Calculated properties

compound; space group; functional; theoretical electronic band gap [eV]
Bi1 Sb1 Te1; P3m1; HSE06 hybrid DFT; 0.00